Simulation summary

[HSE06 hybrid DFT] monoclinic Y4BiAs2Se in #10, zirconium at the yttrium position (next to 3 As, 2 Bi and 1 Se), site fraction 1/16: electronic density of states near the Fermi level (within about 0.4 eV) = 0.256 states/eV per atom
[r2SCAN meta-GGA] HfNbInC in P-3m1, (11-20) surface, 8.1 Å film: E_vac − EF = 3.45 eV
[r2SCAN meta-GGA] (110) tetragonal La2PAs surface in #123, 6.0 Å thin film: ionization potential = 3.74 eV
[MS-PBEl] tetragonal Sr2YRh4Sb3 in #115, neutral vacant strontium site, 30-atom supercell, referenced to the pure elements (remark: doubtful: it includes the strain energy of another functional's geometry): E_f = 3.01 eV
[DFT (PBEsol)] monoclinic Au2AgZn4 in #12: computed VBM–CBM gap = 0.00 eV
[DFT (PBEsol)] B1 KH, neutral vacant hydrogen site, calculated in a cell of 32 atoms: computed largest gap near EF = 2.226 eV, computed E_LUMO − E_HOMO = 0.594 eV
[r²SCAN+D3(BJ)] triclinic W3Se4STe in #1: volume per atom = 21.0 A^3/atom
[MACE-MPA-0 (machine-learned potential)] tetragonal ZrV2Ga4 in #139, scandium at the zirconium position, site fraction 1/4: energy of substitution = -0.02 eV
[r2SCAN meta-GGA] rhombohedral BaCaIrGa in #160, neutral antisite gallium on the iridium sublattice, calculated in a cell of 28 atoms: electronic density of states near the Fermi level (within about 0.4 eV) = 0.748 states/eV per atom
[HSE06 hybrid DFT] MgCdSe2 in Cm, (010) surface, 8.5 Å film: computed direct band gap = 2.936 eV
[HSE06 hybrid DFT] (110) tetragonal WRu2Ga surface in #123, 8.4 Å thin film: E_vac − EF = 4.86 eV
[HISS] monoclinic TlAu3O6 in #12, two-dimensional structure, 1L: computed direct band gap = 4.351 eV
[HSEsol] CaAg2In in Fm-3m, (110) surface, 7.3 Å film: computed VBM–CBM gap = 0.00 eV
[DFT (PBEsol)] (10-11) hexagonal Ni3In2 surface in #194, 8.5 Å thin film: surface formation energy = 1.41 J/m2
[rev-vdW-DF2] HfZr3Se8 in R-3m, sheet, 3 layers: ionization potential = 5.77 eV
[HSE06 hybrid DFT] (100) tetragonal Pb4SnSSe4 surface in #87, 4.8 Å thin film: EA = 3.87 eV
[r2SCAN meta-GGA] tetragonal FeGa5 in #140, manganese at the iron position, site fraction 1/8: energy of substitution = -0.10 eV
[PET-OMat-S (machine-learned potential)] TaNb3Ir8 in P1: GH = 142.5 GPa, isotropic Young's modulus in the Voigt–Reuss–Hill (VRH) scheme = 364.8 GPa, ω_max(Γ) of the simulation cell = 229.3 cm-1, TaIr2–NbIr2 mixing energy (C2/m endmembers as reference) = -0.248 meV per atom, VRH Poisson's ratio = 0.280, longitudinal sound speed in the polycrystalline material = 5.131 km s⁻¹
[HSE06+D3(BJ)] monoclinic HfTiS3Se in #8, nitrogen at the sulfur position (site 6 of 6), site fraction 1/18 (remark: doubtful: it includes the strain energy of another functional's geometry): energy of substitution = 1.72 eV
[rev-vdW-DF2] monoclinic Ga2Ge2TeS in #10: volume per atom = 25.5 A^3/atom
[HSE06 hybrid DFT] orthorhombic MnGaB in #65: electronic density of states near the Fermi level (within about 0.2 eV) = 0.092 states/eV per atom
[DFT (PBEsol)] VIr3 in Pm-3m, (311) surface, 4.6 Å film (remark: doubtful: this method may have relaxed the cell to another structure than the given one): surface formation energy = 3.48 J/m2
[r2SCAN meta-GGA] monoclinic Y4GeBiSe2 in #10, tin at the bismuth position, site fraction 1/4: electronic density of states near the Fermi level (within about 0.4 eV) = 0.237 states/eV per atom
[TM] beta-GaSe, nickel at the gallium position, site fraction 1/16: total spin moment per cell = 1 Bohr magnetons, maximum local spin moment = 0.708 Bohr magnetons